Simulation summary

We ran LAK on Ca2Pd2Ge [Fdd2] (r2SCAN structure, axes c < a < b) and found that its ballistic conductance per area (across the (001) plane) is 0.0634 ×10¹⁵ S/m², its ballistic conductance per area (across the (100) plane) is 0.112 ×10¹⁵ S/m², its ballistic conductance per area (across the (010) plane) is 0.124 ×10¹⁵ S/m², its ballistic conductance per area (across the (110) plane) is 0.120 ×10¹⁵ S/m², its ballistic conductance per area (across the (101) plane) is 0.0785 ×10¹⁵ S/m² and its ballistic conductance per area (across the (011) plane) is 0.0742 ×10¹⁵ S/m².
We ran r2SCAN+SOC on Pd3TlH [Pm-3m] (r2SCAN structure) and found that its ballistic conductance per area (across the (001) plane) is 0.158 ×10¹⁵ S/m², its ballistic conductance per area (across the (110) plane) is 0.159 ×10¹⁵ S/m² and its ballistic conductance per area (across the (111) plane) is 0.159 ×10¹⁵ S/m².